Calculated properties

crystal	symmetry	functional	total DOS at the Fermi energy calculated with SOC [per eV per atom]
Pt5Ge2	C2/c, monoclinic	DFT (r2SCAN)	0.48